Simulation summary

formula  system  method  remark  binding energy offset of the titanium 2p3/2 photoemission peak from the substrate's own peak [eV]
(001)-oriented anatase TiO2 after surface hydroxylation (4.7 × 10¹⁴ terminal OH groups/cm²)  Ti atom (in C11H18OTi; bonded to O and 5 C, and to 2 O of the surface) of the adsorbed product of the step O-H* + O-Ti(C5Me5)(OMe)2* → (O)2Ti(C5Me5)(OMe)* + MeOH (earlier: Ti(C5Me5)(OMe)3 binds at O-H and loses OMe as MeOH), coverage 0.78 per nm²  HSE06 ΔSCF on r2SCAN+rVV10 geometries  its lab check passed, but had no case like this; the real surface's full reconstruction is left out; the product may have lower forms; less sure for a transition metal in a compound  -1.62